DFT results

| formula | symmetry | theory | shear modulus G [GPa] | Young's modulus E [GPa] |
|---|---|---|---|---|
| RbCu2AuTe2 | C2/m | r²SCAN+rVV10 | 17 | 44 |